{"formula": "Ba3OPb", "sg": "No. 194", "case": "temperature: 300, bands: hse06", "xc": "Boltzmann transport with scattering in proportion to the density of states (r2SCAN's bands fitted to HSE06's, with spin-orbit coupling)", "thermopower of the undoped material at room temperature with DOS-proportional scattering [μV/K]": -52}
{"formula": "Mg3PbO", "sg": "Pm-3m", "case": "temperature: 300, bands: hse06", "xc": "Boltzmann transport with scattering in proportion to the density of states (r2SCAN's bands fitted to HSE06's, with spin-orbit coupling)", "thermopower of the undoped material at room temperature with DOS-proportional scattering [μV/K]": -1}
{"formula": "HfMoTeSe3", "sg": "P-3m1", "case": "temperature: 300, bands: hse06", "xc": "Boltzmann transport with scattering in proportion to the density of states (r2SCAN's bands fitted to HSE06's, with spin-orbit coupling)", "thermopower of the undoped material at room temperature with DOS-proportional scattering [μV/K]": 156}
{"formula": "Hg2SSe", "sg": "No. 122", "case": "temperature: 300, bands: hse06", "xc": "Boltzmann transport with scattering in proportion to the density of states (r2SCAN's bands fitted to HSE06's, with spin-orbit coupling)", "thermopower of the undoped material at room temperature with DOS-proportional scattering [μV/K]": -51}
{"formula": "SSc2Te", "sg": "No. 160", "xc": "Boltzmann transport with scattering in proportion to the density of states (r2SCAN's bands fitted to HSE06's, with spin-orbit coupling)", "thermopower of the undoped material at room temperature with DOS-proportional scattering [μV/K]": 19, "thermopower at room temperature for electron doping of 10²⁰ cm⁻³ in the DOS scattering model [μV/K]": 8, "S (p = 10²⁰ cm⁻³, T = 300 K, τ⁻¹ ∝ DOS) [μV/K]": 28}
{"formula": "Mg5Sb4Zn", "sg": "No. 156", "case": "temperature: 300, bands: hse06", "xc": "Boltzmann transport with scattering in proportion to the density of states (r2SCAN's bands fitted to HSE06's, with spin-orbit coupling)", "thermopower of the undoped material at room temperature with DOS-proportional scattering [μV/K]": -21}
{"formula": "La2ScCu3Sb4", "sg": "I-42d", "case": "temperature: 300, bands: hse06", "xc": "Boltzmann transport with scattering in proportion to the density of states (r2SCAN's bands fitted to HSE06's, with spin-orbit coupling)", "thermopower of the undoped material at room temperature with DOS-proportional scattering [μV/K]": -240}
{"formula": "CSi7", "sg": "No. 215", "xc": "Boltzmann transport with scattering in proportion to the density of states (r2SCAN's bands fitted to HSE06's, with spin-orbit coupling)", "thermopower of the undoped material at room temperature with DOS-proportional scattering [μV/K]": -334, "thermopower at room temperature for electron doping of 10²⁰ cm⁻³ in the DOS scattering model [μV/K]": 5, "S (p = 10²⁰ cm⁻³, T = 300 K, τ⁻¹ ∝ DOS) [μV/K]": 79}
{"formula": "Ac2BiO2", "sg": "Cmce", "case": "temperature: 300, bands: hse06", "xc": "Boltzmann transport with scattering in proportion to the density of states (r2SCAN's bands fitted to HSE06's, with spin-orbit coupling)", "thermopower of the undoped material at room temperature with DOS-proportional scattering [μV/K]": 246}
{"formula": "BiCuTe2", "sg": "No. 160", "case": "temperature: 300, bands: hse06", "xc": "Boltzmann transport with scattering in proportion to the density of states (r2SCAN's bands fitted to HSE06's, with spin-orbit coupling)", "thermopower of the undoped material at room temperature with DOS-proportional scattering [μV/K]": -107}
{"formula": "Hf3S4", "sg": "Pnnm", "xc": "Boltzmann transport with scattering in proportion to the density of states (r2SCAN's bands fitted to HSE06's, with spin-orbit coupling)", "thermopower of the undoped material at room temperature with DOS-proportional scattering [μV/K]": 4, "thermopower at room temperature for electron doping of 10²⁰ cm⁻³ in the DOS scattering model [μV/K]": 6, "S (p = 10²⁰ cm⁻³, T = 300 K, τ⁻¹ ∝ DOS) [μV/K]": 2}
{"formula": "SrSnBi2", "sg": "I-42d", "case": "temperature: 300, bands: hse06", "xc": "Boltzmann transport with scattering in proportion to the density of states (r2SCAN's bands fitted to HSE06's, with spin-orbit coupling)", "thermopower of the undoped material at room temperature with DOS-proportional scattering [μV/K]": 37}
{"formula": "La2BiO2", "sg": "Cmcm", "case": "temperature: 300, bands: hse06", "xc": "Boltzmann transport with scattering in proportion to the density of states (r2SCAN's bands fitted to HSE06's, with spin-orbit coupling)", "thermopower of the undoped material at room temperature with DOS-proportional scattering [μV/K]": 81}